Calculated properties

Task: estimate the r2SCAN result for a vacancy of As in zinc-blende GaAs (space group F-43m) (charge -1) (remark: such values missed their lab check; one k-point can split like atoms by about 0.3 eV).
Answer: initial-state As 3d BE shift vs. the perfect crystal (avg. of 4 atoms, 3.7 Å from defect center) -0.18 eV and initial-state As 3d BE shift vs. the perfect crystal (avg. of 8 atoms, 4.0 Å from defect center) -0.31 eV

Task: estimate the r2SCAN+rVV10 result for an F atom (in F3S; bonded to S; F-S 1.63 Å) of reacted SF6 (split into F3S (on O) and 3 × F (on Mo)) on Mo(110)-(2×1) with 0.5 ML of O in threefold hollow sites (surface concentration Γ = 0.89 nm⁻²) (remark: other products may be lower).
Answer: height above the topmost non-hydrogen atom of the adsorbate-free surface 3.6 Å

Q: What does PBE0-D3(BJ) give for gaseous BCl2(NHtBu)?
A: The magnitude of the dipole moment is 3.25 D, the HOMO level is -7.85 eV, the theoretical HOMO/LUMO gap, ΔE_H-L is 7.50 eV, the E_ZPVE is 384.8 kJ mol⁻¹, the standard absolute molar entropy, 298 K is 404 J/(mol K) and the harmonic frequency of the strongest IR band is 1526 1/cm.

Q: What does scalar-relativistic ωB97M-V give for the vanadium–selenium neutral-atom pair in isolation (pair energy minus the sum of the isolated-atom energies, lowest state found) (remark: not checked against measurements)?
A: The V(r = 2 Å) is -3.054 eV.

Task: estimate the r2SCAN molecular dynamics result for the recoil ejection of F from the surface of (100)-oriented Si slab with a 2×1 reconstruction and every dimer atom singly terminated by F (kick 50° from the outward normal at a random open azimuth to the F atom, which has 1 F-Si bond to the surface and is outermost, 1.18 nm² cell at 0 K, one trajectory after a recoil of 9.212 eV).
Answer: backward pull on the F atom 9.76 fs into the trajectory 3.66 eV/Å, backward pull on the F atom 22.88 fs into the trajectory 1.97 eV/Å, backward pull on the F atom 44.21 fs into the trajectory -0.31 eV/Å, backward pull on the F atom 64.37 fs into the trajectory 0.02 eV/Å and backward pull on the F atom 83.08 fs into the trajectory 0.13 eV/Å

Q: What does r2SCAN+rVV10 give for HfO2 with the monoclinic P21/c structure, Gd acceptors on 6.25% of the cation sublattice, O-site vacancies (1.56%) providing charge compensation (epitaxially strained to the (111) plane of the polar phase at -1% biaxial strain, in its own lowest-energy orientation, single Hf30Gd2O63 SQS) (remark: not checked against measurements; the monoclinic phase is strongly distorted)?
A: The mean static dielectric constant at fixed strain is 23.1, the low-frequency clamped dielectric constant normal to the film, long axis at about 55° and twofold axis at about 55° to the normal, normal within its acute angle is 22.5, the average high-frequency dielectric constant ε_∞ is 4.54, the minimum principal value of the static relative permittivity tensor at fixed strain is 16.6, the intermediate principal static dielectric constant (strain-clamped) is 22.0 and the highest principal static relative permittivity at constant strain is 30.6.

Q: What does r2SCAN give for chromium at the niobium position (CrNb) in ζ-Nb2O5?
A: The QTAIM charge of the Cr atom with the defect in the +1 charge state is 2.28 e, the QTAIM charge of the Cr atom with the defect in the 0 charge state is 2.21 e, the QTAIM charge of the Cr atom with the defect in the -1 charge state is 2.10 e and the QTAIM charge of the Cr atom with the defect in the -2 charge state is 1.94 e.

Task: estimate the r2SCAN on r2SCAN+rVV10 geometries result for a Cl atom (bonded to Al and 2 Ni of the surface) of reacted SnCl4 (split into Cl3Sn (on Al and Ni) and Cl (on Al and Ni)) on bare (110) face of NiAl (surface concentration Γ = 1.08 nm⁻²) (remark: other products may be lower).
Answer: net Bader charge of the chlorine atom in the ground state -0.70 e, Bader charge of Cl with the core hole (hole charge included) -0.13 e and adsorbate Bader electron gain in the core-hole state (overstates charge transfer) 0.50

Task: estimate the PW6B95-D3(BJ)//ωB97X-D3(BJ) result for the abstraction reaction TiBr4 + CH3 → TiBr3 + CH3Br in the gas phase (remark: the same calculation in ωB97M-V missed its lab check on activation energies).
Answer: enthalpy of the doublet transition state relative to the separated reactants at 298 K 17.3 kJ mol⁻¹

Task: estimate the detailed balance with unit sticking on r2SCAN+rVV10//rev-vdW-DF2 result for TiBr4 adsorbed on Si/Ti-terminated C54-TiSi2(131) (axes a < b < c) (remark: the same calculation in rev-vdW-DF2 missed its lab check on binding energies; some starts fell apart, so it may be short-lived).
Answer: log10(k_d/s⁻¹) for desorption at 200 °C -22.0, log10(k_d/s⁻¹) for desorption at 300 °C -15.2 and log10(k_d/s⁻¹) for desorption at 400 °C -10.4

Task: estimate the rev-vdW-DF2 result for gaseous Zr(C16H20)(BH4)2 (C16H20 has SMILES CC(C)(c1ccc[cH-]1)C(C)(C)c1ccc[cH-]1) (from the crystal with space group P-1, 2 formula units per primitive cell).
Answer: net dipole moment 6.81 D, mean Zr-C bond length 2.517 Å and mean Zr-B bond length 2.563 Å

Task: estimate the RPBE result for Co substituting for Si at the asymmetric 61.9° grain boundary (1 -5 5)/(-7 -1 1) (Σ17) in fluorite CoSi2 (minimum-energy configuration among those tested, 7.93 antisite atoms/nm²) (remark: not checked against measurements; a lower structure may exist).
Answer: mean E_seg per antisite atom (vs. substitutional site in bulk CoSi2, negative = bound) -1.24 eV

Q: What does LDA on r2SCAN+rVV10 geometries give for a shorted capacitor of wurtzite AlN (0001) between C-ended TiC(111) electrodes (8 cation planes thick, rock-salt TiC strained to fit the film, abrupt single-domain model) (remark: not checked against measurements)?
A: The out-of-plane E-field in the film (negative if depolarizing) is 13.7 MV/cm.

Q: What does RPBE on rescaled PBEsol geometries give for the A step (close-packed, with a square microfacet) on the (111) surface of cubic Rh (space group Fm-3m) (no reconstruction, monolayer-high, from the (557) vicinal surface with 13.1 Å wide terraces) (remark: the same calculation in r2SCAN+rVV10 missed its lab check)?
A: The energy to form one repeat length of step edge is 446 meV and the formation energy per unit length of step edge is 163.8 meV/Å.

Task: estimate the r2SCAN+rVV10 result for the reaction SiH2Cl* → SiHCl* + H* (decomposition of an adsorbed fragment; the group's H moves to a surface Si atom that is three or more bonds from its site, and its Si atom bonds to a surface Si atom that is two bonds from its site) at the two atoms of one dimer (Si-SiH2Cl and Si-Cl) on Si(001)-(2×1), otherwise clean, 1 subsurface Ge atom under the site (surface supercell of 2.36 nm²) (remark: this method missed its lab check on barriers; a bare dimer is flat rather than buckled in some state; a lower path may exist; a spin crossing wasn't calculated; its electronic state is in doubt).
Answer: barrier height 0.93 eV and backward reaction barrier 1.65 eV

Task: estimate the PBEsol on r2SCAN+rVV10 geometries result for a free-standing (-201) nanosheet of β-Ga2O3 (C2/m) containing 6 layers of cations (indices based on a 12.2 × 3.0 × 5.8 Å unit cell, 2×1 supercell, coverage of 4 H2O per 45 Å² on each side) (remark: the same calculation in r2SCAN+rVV10 missed its lab check).
Answer: γ_surf (mean of both faces, relative to the crystal and free H2O at 0 K) -0.75 J/m2 and average adsorption energy E_ads per H2O molecule, referenced to the clean slab (negative if favourable) -1.165 eV